CoAuIn₂ (Cmmm, no. 65), biaxial ε∥ = +1%, (100) plane; PET-OMat-S (machine-learned potential); E(ε) − E(0): 1.325 meV atom⁻¹; mean in-plane stress (negative in compression): 1.008 GPa
lithium metaniobate (C2/c, no. 15); PBE0@PBE; calculated minimum direct energy gap: 6.371 eV; vs expt.: LiNbO3 (R3c): smallest direct gap 3.8 eV (single crystal, optical absorption)
BiCl3, sheet; DFT-PBEsol; VBM depth below vacuum: 7.70 eV
tungstia (Pm3̄m, no. 221); DFT-PBE; isotropic shear modulus μ (Hill approximation): 129.6 GPa; modulus of elasticity (Hill average): 328.2 GPa; energy difference ΔE with respect to the P6/mmm phase: -1.92 meV atom⁻¹; isotropic Poisson ratio (VRH): 0.267; aggregate compressional wave velocity VP: 7.644 km s⁻¹
Ca₂TiZrO₆ (P4/mcc, no. 124); SevenNet-l3i5 (machine-learned potential) (remark: without LO-TO splitting); maximum zone-center phonon frequency (no LO-TO splitting): 871 cm-1
GaAl2 (P-3m1); WC; volume per atom: 16.6 Å³/atom
δ-titanium(III) nitride; DFT-PBEsol; electronic density of states near the Fermi level (within about 0.2 eV): 0.401 states/eV per atom; mean magnitude of the group velocity on the Fermi surface: 7.364 10⁵ m/s; isotropic shear modulus μ (Hill approximation): 201.6 GPa; modulus of elasticity (Hill average): 494.7 GPa; C11: 643.5 GPa; C12: 131.1 GPa; vs expt.: shear modulus 210 GPa (polycrystal, 298 K), Young's modulus 450 GPa (298 K), C11 625 GPa (cubic), C12 171 GPa (cubic)
cubic perovskite barium ruthenium trioxide, [110], [001] shear strain component = +0.75%; DFT-PBE (remark: doubtful); E(ε) − E(0): 0.205 meV atom⁻¹; shearing stress: 0.646 GPa